When MoGeSi (Pnma) is calculated with r2SCAN, harmonic, the lowest optical phonon at Γ (negative if imaginary) by r2SCAN is 147 cm⁻¹, the highest phonon at Γ without the LO shift by r2SCAN is 387 cm⁻¹, the lowest phonon among the waves that double the cell (negative if imaginary) by r2SCAN is 94 cm⁻¹, the most imaginary phonon (negative, or 0 if there is none) by r2SCAN is 0 cm⁻¹, the top of the phonon spectrum by r2SCAN is 393 cm⁻¹ and the mean phonon frequency by r2SCAN is 238 cm⁻¹.

We ran DD-r2SCANH with spin-orbit coupling on LaCu3Ga2Rh2O12 (Pn-3, no. 201) and found that its calculated band gap is 0.53 eV.

When Co4VN5 (I-4) is calculated with DFT-r2SCAN, the density is 5.82 g/cm³, the energy above competing phases is 105 meV/atom, the cohesive energy is 4.90 eV/atom and the states at Fermi level is 0.46 per eV per atom.

We ran DFT-HSE06 on LiSrAl2N3 (C2/m, no. 12) and found that its magnetic moment is 0.00 μB/atom.

When PaOBr3(0 0 1) (C2/m, no. 12) is calculated with r2SCAN+rVV10, the surface energy is 0.11 J/m2.

When theta-CuAl2 (I4/mcm) is calculated with the RPA on formation and cohesion (on r2SCAN's orbitals), the formation energy by the RPA is -0.15 eV per atom and the cohesive energy by the RPA is 3.38 eV per atom. As measured, it has a formation enthalpy of -9.75 kcal/mol (298 K).

We ran DFT-r2SCAN on MgHf3Zn2Al18 (Pmm2, no. 25) and found that its bulk modulus is 99 GPa.

We ran r2SCANh on K4CuCl5 (C2/m, no. 12) and found that its volume is 30.9 Å³/atom.

We ran DFT-r2SCAN on Zn2AuScO4 (P-3m1, no. 164) and found that its bulk modulus is 151 GPa.

We ran RPBE on V6Ni16Si7 (Fm-3m) (compare: elements) and found that its volume in RPBE is 11.98 Å³ per atom, its formation energy in RPBE is -0.452 eV per atom and its largest moment on an atom in RPBE is 1.42 μB.

We ran DFT-r2SCAN on Y2TcRh5B2 (I4/mmm, no. 139) and found that its formation energy is -0.65 eV/atom.

When Cs3SnTe3 (C2/c, no. 15) is calculated with HSEsol, the calculated least direct gap is 1.91 eV, the calculated band gap with spin-orbit coupling is 1.82 eV, the density is 4.67 g/cm³ and the energy above competing phases is -95 meV/atom. When Cs3SnTe3 (monoclinic) is measured, the density is 4.695 g/cm³ (single crystal, 223 K, calculated from lattice parameters, X-ray).

When ZrS2 (Pnma, no. 62) is calculated with r2SCAN+rVV10, the shear modulus is 26 GPa and the Young's modulus is 64 GPa.

We ran DFT-r2SCAN on Ta5C3N3(2-1-13) (P-31m, no. 162) and found that its surface energy is 2.02 J/m2.

We ran DFT-r2SCAN on MgTe (Fm-3m) and found that its density is 4.79 g/cm³, its energy above competing phases is 72 meV/atom and its cohesive energy is 2.98 eV/atom. Experimentally, MgTe (phase not stated) has a cohesive energy of 132 kcal/mol (four-coordinate structure). Experimentally, MgTe (wurtzite, P63mc) has a density of 3.85 g/cm³.

When Li2MgZrO4 (Imm2, no. 44) is calculated with DFT-r2SCAN, the volume is 10.0 Å³/atom.

We ran r2SCAN+D4 on Hf4TiPo2 (I4/mmm, no. 139) and found that its volume is 25.0 Å³/atom.

When Ta5WCrC5(1 1 0) (I4mm, no. 107) (no spin) is calculated with DFT-r2SCAN, the surface energy is 2.03 J/m2.

We ran DFT-r2SCAN on ZrCoGe(2 0 1) (Pnma, no. 62) and found that its work function is 3.86 eV.

When Ti3Si2 (P4/mbm) is calculated with DFT-r2SCAN, the mean energy of a set of vacancies is 2.65 eV.

We ran DFT-r2SCAN on a neutral iridium monovacancy in PaIrSn (F-43m, no. 216) and found that its change of the net moment by a vacancy is 0.00 μB.

We ran DFT-r2SCAN on HfNb3Re2B4 (Amm2, no. 38) and found that its bulk modulus is 286 GPa.

We ran r2SCAN+U on CrTi23O48 (P1, no. 1) and found that its density is 3.72 g/cm³ and its energy above competing phases is 17 meV/atom.

When InZr3Te6 (P-31m, no. 162) is calculated with r2SCAN+rVV10, the volume is 34.0 Å³/atom.